First-principles data

AlPt3Mg4 in P4/mmm, tetragonal, constrained to the Mg4Pt3In lattice
functional: r2SCAN-L
density of electronic states g(E) within roughly 0.2 eV on either side of the Fermi level: 0.328 states/eV per atom

Al3Ti4 in P6/mmm, hexagonal, [11-20] axis strained uniaxially by +2%
functional: DFT (PBEsol)
density of electronic states g(E) within roughly 0.2 eV on either side of the Fermi level: 0.607 states/eV per atom
energy relative to the unstrained structure: 4.708 meV atom⁻¹
uniaxial stress (tension positive): 4.601 GPa

η2-CuAl, ε_biax = +2.25% in the (001) plane
functional: TPSS
density of electronic states g(E) within roughly 0.2 eV on either side of the Fermi level: 0.213 states/eV per atom

Ag2Te3 in Fdd2
functional: DFT (PBEsol)
density of electronic states g(E) within roughly 0.2 eV on either side of the Fermi level: 0.118 states/eV per atom
G_VRH: 9.17 GPa
polycrystalline Young's modulus (Hill): 25.50 GPa
ν_VRH: 0.391
longitudinal wave velocity of the polycrystalline aggregate: 2.719 km s⁻¹
transverse sound velocity v_t of the polycrystalline aggregate: 1.152 km s⁻¹